Simulation summary

rhombohedral FeBi$_{2}$ScO$_{6}$ (R3) was studied in CHGNet 0.3.0 (machine-learned potential), where its bulk modulus K equals 85 GPa.

Within r2SCAN meta-GGA, Al is found to have a bulk modulus K of 93 GPa. Experimentally, it has a bulk modulus of 70 GPa (approximate).

cubic ordered Ge$_{0.125}$Si$_{0.875}$ (P$\bar{4}$3m) was studied in DFT-LDA, where its bulk modulus K equals 94 GPa.

Within SevenNet-l3i5 (machine-learned potential), rhombohedral CdPbSe$_{2}$ (R$\bar{3}$m) is found to have a bulk modulus K of 58 GPa.

Within PBE+D4, trigonal InBNP (P3m1) is found to have a bulk modulus K of 132 GPa.

Within PBE+D3(BJ), zinc-blende CdTe (F-43m) is found to have a bulk modulus K of 40 GPa. As measured, it has a bulk modulus of 42.1 GPa.

cubic CdNa$_{6}$Br$_{8}$ (Fm$\bar{3}$m) was studied in PBE+D3, where its bulk modulus K equals 18 GPa.

Within DFT-LDA, tetragonal ordered Ge$_{0.8}$Sn$_{0.2}$ (I$\bar{4}$m2) is found to have a bulk modulus K of 64 GPa.